- BiSe3 in P4/mmm, on the lattice of AuSe3: r²SCAN+D3(BJ) (remark: doubtful) Fermi-surface average of v<sub>F</sub> 11.84 10⁵ m/s
- ordered AlSb<sub>0.5</sub>P<sub>0.5</sub> in P-6m2: LDA Fermi-surface average of v<sub>F</sub> 5.583 10⁵ m/s
- CsCl-type ZrRu, P = 4 GPa: WC (remark: doubtful) Fermi-surface average of v<sub>F</sub> 6.406 10⁵ m/s
- CuSiSb2 in P4/mmm, at 4 GPa: AM05 (remark: doubtful) Fermi-surface average of v<sub>F</sub> 10.27 10⁵ m/s